Simulation summary

W7Mo (space group Im-3m) | DFT (r2SCAN) | bulk modulus 314 GPa